r2SCAN meta-GGA run on BRuW (C2/m) finished: ε2^inter(3 eV) = 25, ε2^inter(5 eV) = 15
r2SCAN meta-GGA run on FrO8Se2Tl (R-3) finished: mn* parallel to the (001) plane = 0.60 m₀, me* along c = 1.1 m₀
r2SCAN+U run on BiCoO6Te (P-31c) finished: O quadrupolar coupling magnitude = 6.84 MHz, highest ν_NQR(O) = 1.92 MHz
r2SCAN+rVV10 run on Mn4Na3Te6 (C2/m) finished: stiffness coefficient c11 = 34.2 GPa, stiffness coefficient c12 = 12.1 GPa, stiffness coefficient c13 = 16.6 GPa, stiffness coefficient c22 = 33.1 GPa, stiffness coefficient c23 = 16.9 GPa, stiffness coefficient c33 = 39.6 GPa
r2SCAN meta-GGA run on AsFeNi6 (P4/mmm) finished: rigidity modulus = 81.1 GPa, E-modulus = 214 GPa, Poisson ratio = 0.32, density = 9.05 g/cm³, bulk modulus = 196 GPa, elastic anisotropy (universal index) = 0.24
r2SCAN+U+rVV10 run on Cl7Cr2K3 (I4/mmm) finished: DOS at the Fermi level = 0.16 per eV per atom
r2SCAN meta-GGA run on Sr2TbRuO6 (P21/c) finished: stiffness coefficient c44 = 68.2 GPa, stiffness coefficient c55 = 59.9 GPa, stiffness coefficient c66 = 94.8 GPa, stiffness coefficient c15 = -3.0 GPa, stiffness coefficient c25 = 3.4 GPa, stiffness coefficient c35 = -2.7 GPa
r2SCAN+U+rVV10 shifted to the HSE06 gap run on Br6Cs2FeSn (Immm) finished: absorption coefficient at 589 nm from direct transitions = 0.00 per μm, ideal solar cell efficiency for a 0.5 μm thick absorber with direct absorption only = 7.5 %
r2SCAN meta-GGA run on IrRhZr2 (Cmcm) finished: ρλ along the worst axis = 43.6 ×10⁻¹⁶ Ω m²
r2SCAN meta-GGA run on CoPd12Sn3 (P4/mmm) finished: μ_Co = 2.39 μB
r2SCAN+rVV10 run on CCrLa (P4/nmm) finished: largest local spin moment inside an integration sphere = 1.32 μB
r2SCAN meta-GGA run on AgGd2KS4 (Cmcm) finished: electron effective mass m* = 1.00 m₀
r2SCAN meta-GGA run on Ga3MgPd4Sr2 (P-4m2) finished: Mg quadrupolar coupling magnitude = 3.81 MHz, highest ν_NQR(Mg) = 1.14 MHz
r2SCAN meta-GGA run on BrCPr2 (P6_3/mmc) finished: formation energy from the elements = -1.08 eV atom⁻¹
r2SCAN+rVV10 run on C22H17N (C2) finished: bulk modulus divided by modulus of rigidity = 3.59, longitudinal elastic wave velocity (vl) = 3.54 km/s, transverse speed of sound = 1.60 km/s, mean acoustic wave velocity = 1.80 km/s, θ_Debye = 255 K, minimum lattice thermal conductivity κ_min = 0.85 W m-1 K-1
r2SCAN meta-GGA run on CaO6Pb2U (P2_1/c) finished: mean Ca Bader volume = 11.8 Å³, mean Pb Bader volume = 21.9 Å³, mean U Bader volume = 14.0 Å³, mean O Bader volume = 14.6 Å³